Calculated properties

## BiSbTe3, freestanding sheet, both in-plane lattice constants changed by +4.5%
PBEsol results
avg. NN distance r_NN: 3.077 Å
z_max − z_min of the atomic positions: 7.076 Å
shortest Te–neighbor distance in the first coordination shell: 3.028 Å
d_max from Te to its first coordination shell: 3.250 Å